| compound | symmetry | method | average volume per atom [Å^3/atom] |
|---|---|---|---|
| TiTaGe2 | Pmmm | BLYP | 17.7 |
| Sr4SbBiO | I4mm, no. 107 | SevenNet-0 (machine-learned potential) | 32.0 |
| Ga3InBSb5 | R3m, no. 160 | DFT-r2SCAN | 27.9 |
| PdBaO3 | P6322, no. 182 | DFT-r2SCAN | 17.1 |